Computed values

When Be migration by the vacancy mechanism in NiAl in Pm-3m (on Ni's site, paired with a vacancy of Ni) is calculated with PBEsol on r²SCAN geometries (remark: not checked against measurements; an upper bound; activation energies built on it missed their lab check), the migration barrier (in all three dimensions) is 2.43 eV and the top of the highest hop in which the guest moves (above the lowest guest-vacancy pair) is 1.24 eV.

We ran PBEsol on r²SCAN geometries on an added Ag atom in a-HfO₂ (charge 0, mean over cells) (remark: not checked against measurements; a learned potential made the glass; a lower path may be missing; charge or spin leaves the guest in some cells; may be too low, as a lower state was found) and found that its barrier to migrate 10 Å from its lowest site is 2.55 eV.

When the band of the antisymmetric C-H stretch of CH3 bonded to C (2 modes per cell) at the reacting site after the step O-H* + Si(nPr)Cl3 → O-Si(nPr)Cl2* + HCl on hydroxylated monoclinic HfO₂(-111) slab carrying 2.3 bridging and 2.3 terminal OH groups per square nanometer (1.3 nm² cell) is calculated with PBEsol (remark: such values missed their lab check in r2SCAN+rVV10; the product may have lower forms), the harmonic wavenumber (intensity-weighted mean) is 3020 cm-1.

We ran ωB97M-V/SMD//B3LYP-D4 on the first transition state in the aqueous oxidation of the Si-H bond of Si(SiH3)(OH)2-H (a cluster model of silicon) by H2O2 with NH3 (3 further explicit waters, etchant at 1 mol/L, its parts already together, multistep oxidation; at this point: Si-O forms) and found that its Si-H Wiberg bond order (bond to the leaving group) is 0.83, its intrinsic atomic orbital charge on the central Si is 1.21 e, its intrinsic atomic orbital charge on the leaving H is -0.25 e and its Si-O Wiberg bond order (forming bond) is 0.18.

We ran r2SCAN on Si on Al's site at the Al core of the 90° Shockley partial in AlAs in F-43m (Burgers vector 1/6⟨112⟩, line along ⟨110⟩, glide plane (111), core structure: glide set, with the double-period reconstruction, one defect per 16.1 Å of line) (remark: this method missed its lab check in Si; includes the potential of a charged line, which depends on the cell) and found that its binding energy to the dislocation (positive if they attract, charge +1) is 1.20 eV.

We ran RPBE ΔSCF on r²SCAN+rVV10 geometries on a C atom (in C2H5; bonded to 2 H and C, and to Ti of the surface; one of 2 alike) of the adsorbed product of the step ZnEt* → Zn* + Et* (earlier: ZnEt2 dissociates at its bond to Et) on bare, unpassivated (100) TiN (coverage 0.86 per nm²) (remark: not checked against measurements; the product may have lower forms) and found that its core-level C 1s binding-energy shift (relative to C bonded to 3 H and C in gaseous ZnEt2, after adding the adsorbate-free surface's work function) is -4.41 eV.

When the band of the O-H stretch of hydrogen-bonded OH bonded to Si (one mode per cell) at the reacting site before the step O-HfCl3* + tBuOH → O-HfCl2(OtBu)* + HCl (earlier: HfCl4 binds at O-H and loses Cl as HCl) on α-cristobalite SiO₂(101) surface with 4.9 single silanol groups per nm² (1.6 nm² cell) is calculated with r²SCAN+rVV10, the mean length of the stretching bonds is 0.969 Å, the Cartesian force constant between the bond's two atoms (along the bond) is 45.3 eV/Å² and the hydrogen-bond length from H to Cl is 2.26 Å.

We ran rev-vdW-DF2 on the reaction SiHCl3* → SiHCl2* + Cl* on Ni/Si-terminated NiSi(111) precovered with 0.6 iPr-dad per nm² (1.54 nm² cell, iPr-dad: 1,4-diisopropyl-1,4-diazabutadiene) (remark: this method missed its lab check on clean surfaces' barriers; the path may rise further; only an estimate, as no saddle converged) and found that its activation barrier from the adsorbed reactant is 0.28 eV and its reverse activation barrier from the separately adsorbed products is 1.79 eV.

We ran HSE06 on a C_Al center in wurtzite AlN (net spin 0 μB at charge -1 and 1 μB at charge -2, in a metastable form at charge -1) (remark: it has rearranged away from the named sites; one charge is never the lowest (negative U); one vibration describes it poorly; such values missed their lab check) and found that its Huang Rhys factor (charge -1, from the geometry of charge -2) is 23, its effective phonon energy (charge -1, along the -1/-2 configuration coordinate) is 70 meV, its effective phonon energy (charge -2, along the -1/-2 configuration coordinate) is 41 meV and its emission width at 0 K (hole capture at charge -2) is 0.39 eV.

We ran HSE06-D3(BJ)//r²SCAN+rVV10 on a neutral Y atom on Al's site in AlN(0001)-2x2 (clean, with Al adatoms) (1.00 nm² cell) (remark: r2SCAN+rVV10 missed its lab check; includes a rearrangement of the surface) and found that its segregation energy from the fifth atomic layer to an adatom's place (negative if favourable) is -0.28 eV, its segregation energy from the fifth atomic layer to the top atomic layer (a site that bears an adatom) (negative if favourable) is -1.22 eV, its segregation energy from the fifth atomic layer to the top atomic layer (a threefold site) (negative if favourable) is -3.00 eV and its segregation energy from the fifth atomic layer to the third atomic layer (negative if favourable) is 0.07 eV.

When one impact of a neutral 50 eV Ar atom on bare Mo(110) (incident at 75° from the normal, on a line that passes 1.79 Å from Mo at the top and 1.24 Å from Mo at the top, slab at 0 K, depths below the host's highest atom, negative above it) is calculated with r²SCAN molecular dynamics (remark: one trajectory, not a mean), the gain in potential energy (at 0.8 fs) is -0.03 eV, the gain in potential energy (at 5 fs) is -0.03 eV, the gain in potential energy (at 9.2 fs) is -0.03 eV, the gain in potential energy (at 13.4 fs) is -0.02 eV, the gain in potential energy (at 17.6 fs) is -0.02 eV and the gain in potential energy (at 21.7 fs) is -0.01 eV.

When the (Ge_Ga + Nᵢ) complex in wurtzite GaN in P6₃mc (net spin 2 μB at charge +2 and 1 μB at charge +1) is calculated with r2SCAN (remark: the pair isn't bound at some charges), the mass-weighted displacement ΔQ between the charge states (+2/+1) is 1.85 amu^½ Å and the largest displacement of an atom between the charge states (+2/+1) is 0.09 Å.